DFT results

Compound	Symmetry	Theory	Remark	Result	observed
Tc2VSe4	P1, No. 1	r²SCAN	-	states at the Fermi level 0.081 per eV per atom	-
ZnPtZr6	I4/mmm, No. 139	r²SCAN	-	states at the Fermi level per eV per atom of its element (Zr 4d) 0.70; states at the Fermi level per eV per atom of its element (Pt 5d) 0.21; states at the Fermi level per eV per atom of its element (Zn 3d) 0.012	-
CuRuLa3	P-1, No. 2	r²SCAN	-	states at the Fermi level per eV per atom of its element (La 5d) 0.75; states at the Fermi level per eV per atom of its element (La 4f) 0.066; states at the Fermi level per eV per atom of its element (Ru 4d) 0.27; states at the Fermi level per eV per atom of its element (Cu 3d) 0.065	-
NpZnO4	Cmmm, No. 65	HSE06	-	calculated band gap 3.1 eV	-
Zr3Se	P42/n, No. 86	r²SCAN	-	volume 21 Å³/atom	-
Li2MnF6	P-3m1	r2SCAN+U	-	Curie Weiss temperature 2.1 K	Li2MnF6 (phase not stated): Curie-Weiss temperature 0 K
Ni6GaAs	P4/mmm	HSE06	-	sizes of the largest moments within atomic spheres (Ni) 0.77 μB	-
MgPtIn	P-62m	r²SCAN	-	states at the Fermi level per eV per atom of its element (Pt 5d) 0.16; states at the Fermi level per eV per atom of its element (In 5s) 0.095; states at the Fermi level per eV per atom of its element (In 5p) 0.44	-
ZnMgScLa	P4mm, No. 99	r²SCAN	-	electrons per atom (filled shells, Zn 3d) 9.9; band centre from the Fermi level (filled shells, Zn 3d) -7.17 eV	-
Na2Mg2(C2O4)3·2H2O	P21/c, No. 14	r2SCAN+rVV10	-	shear modulus 16.0 GPa; Young's modulus 41.4 GPa; Poisson ratio 0.30; density 2.16 g/cm³; hydrostatic bulk modulus 26.4 GPa; universal anisotropy index 2.3	-
Nb8Ir	Fmmm	r²SCAN	-	bulk modulus 199 GPa	-
CdBr2	R-3m, No. 166	r2SCAN+rVV10	-	electrons per atom (filled shells, Cd 4d) 10; band centre from the valence band top (filled shells, Cd 4d) -6.94 eV; electrons per atom (filled shells, Br 4p) 5.6; band centre from the valence band top (filled shells, Br 4p) -1.37 eV	-
SnAl2V6	C2/m, No. 12	r²SCAN	metallic, and in good metals electrons carry most of the heat	bulk over shear modulus 1.63; longitudinal sound speed 5.86 km/s; transverse sound speed 3.40 km/s; mean sound speed 3.78 km/s; Debye temperature 457 K; minimum lattice thermal conductivity 1.2 W/(m K)	-
Y7NiS5	Cmcm	r²SCAN	-	field gradient Vzz (Ni) -4.95 ×10²¹ V/m²; field gradient's asymmetry (Ni) 0.93; quadrupole coupling size (Ni) 19.4 MHz; highest NQR line (Ni) 11.0 MHz	-
InAgZr	P63/mmc, No. 194	r²SCAN	-	states at the Fermi level per eV per atom of its element (Zr 4d) 1.51; states at the Fermi level per eV per atom of its element (Ag 4d) 0.12; states at the Fermi level per eV per atom of its element (In 5s) 0.018; states at the Fermi level per eV per atom of its element (In 5p) 0.44	-
GaCuTa4C2	P-6m2, No. 187	r²SCAN	-	width of hyperbolic range 0.00 eV; mean interband ε2 from 800 to 2500 nm 43	-